Simulation summary

r²SCAN predicts that orthorhombic Sr$_3$In$_8$Al$_3$ (space group Immm, orthorhombic) has a spectral reflectance R(λ) at 450 nm of 70 %, a spectral reflectance R(λ) at 550 nm of 69 %, a spectral reflectance R(λ) at 633 nm of 66 % and a spectral reflectance R(λ) at 650 nm of 66 %.

r²SCAN predicts that tetragonal Mg$_3$FePt$_4$ (space group P4/mmm, tetragonal) has a ρ × λ (worst axis) of 22.9 ×10⁻¹⁶ Ω m².

r²SCAN+rVV10 predicts that tetragonal C$_4$H$_{16}$Cl$_2$N$_8$NiS$_4$ (space group I4, tetragonal) has a n(Ni 3d) per atom summed over filled states of 8.4, a normalized first moment of the occupied Ni 3d projected density of states about the VBM of -2.07 eV, a n(C 2p) per atom summed over filled states of 1.9, a normalized first moment of the occupied C 2p projected density of states about the VBM of -6.74 eV, a n(N 2p) per atom summed over filled states of 4.1 and a normalized first moment of the occupied N 2p projected density of states about the VBM of -6.55 eV.

r²SCAN+rVV10 gives orthorhombic RbAgMgSe$_2$ (space group Cmme, orthorhombic) a n(Rb 4p) per atom summed over filled states of 6.0, a normalized first moment of the occupied Rb 4p projected density of states about the VBM of -10.92 eV, a n(Ag 4d) per atom summed over filled states of 9.8, a normalized first moment of the occupied Ag 4d projected density of states about the VBM of -3.53 eV, a n(Se 4p) per atom summed over filled states of 5.2 and a normalized first moment of the occupied Se 4p projected density of states about the VBM of -1.88 eV.

r²SCAN gives orthorhombic Pd$_7$Pt$_2$Bi$_2$ (space group Imm2, orthorhombic) a mean imaginary dielectric constant ε₂ due to interband transitions at wavelengths of 800 to 2500 nm of 61.

r²SCAN+rVV10 gives monoclinic Rb$_2$PuI$_2$Br$_4$ (space group C2/m, monoclinic) an electron band mass of 13.00 m₀.

r²SCAN predicts that orthorhombic K$_3$TcO$_3$ (space group Cmcm, orthorhombic) has a ΔH$_f$ of -1.55 eV per atom.

r²SCAN predicts that CuAuO2 (space group C2/m) has a fractional change in magnetic moment per fractional change in volume of 0.28.

r²SCAN + spin-orbit coupling gives Sr2AgCuS2F2 (space group P-4m2) a hole-band spin splitting of 0.00 meV and a spin splitting Δ$_{CB}$ of 0.00 meV.

r²SCAN gives tetragonal PdAu$_5$Zn$_8$ (space group I-4, tetragonal) a closest Pd–Zn contact distance of 2.58 Å and a closest Au–Zn contact distance of 2.61 Å.

r²SCAN predicts that monoclinic Sc$_6$As$_3$P$_2$Te (space group C2/m, monoclinic) has a Fermi-level DOS projected onto Sc 3d orbitals (per eV per Sc atom) of 0.31, a Fermi-level DOS projected onto As 4s orbitals (per eV per As atom) of 0.001, a Fermi-level DOS projected onto As 4p orbitals (per eV per As atom) of 0.049, a Fermi-level DOS projected onto P 3p orbitals (per eV per P atom) of 0.041, a Fermi-level DOS projected onto Te 5s orbitals (per eV per Te atom) of 0.001 and a Fermi-level DOS projected onto Te 5p orbitals (per eV per Te atom) of 0.053.

r²SCAN predicts that tetragonal TiGaSb (space group P4/nmm, tetragonal) has a mean imaginary dielectric constant ε₂ due to interband transitions at wavelengths of 800 to 2500 nm of 29.